| compound | symmetry | case | measured | method | result |
|---|---|---|---|---|---|
| wurtzite InN | P63mc | (10-10) surface, 15.5 Å film | InN (P63mc): electron affinity = 5.8 eV (approximate value) | PBE | electron affinity 5.0 eV |
| CuAu-type NaBi | - | neutral sodium antisite on the bismuth site (NaBi), periodic cell with 32 atoms | - | PBEsol | mean outward shift of the defect site's first shell of neighbours 0.057 Å; largest shift of a host atom 0.093 Å |